First-principles data

compound  case  method  remark  result
uncovered (10-10) face of ZnO in the wurtzite structure  reaction Zr(NMe2)4 → Zr(NMe2)3* + NMe2* (dissociative adsorption), 1.34 nm² cell  r²SCAN+rVV10  -  length of the new Zr-O bond in the product 2.12 Å; length of the new N-Zn bond in the product 1.92 Å
hydroxylated monoclinic ZrO2(-111), with 4.5 bridging OH per nm²  reaction O-H* + (O)2Zr(NEtMe)2* → (O)3Zr(NEtMe)* + HNEtMe (later ligand exchange; following O-H* + Zr(NEtMe)4 → O-Zr(NEtMe)3* + HNEtMe and then O-H* + O-Zr(NEtMe)3* → (O)2Zr(NEtMe)2* + HNEtMe; the grafted Zr is bonded to four O of the surface), 1.33 nm² cell  r²SCAN+rVV10  may be largely strain  length of the new Zr-O bond in the product 2.01 Å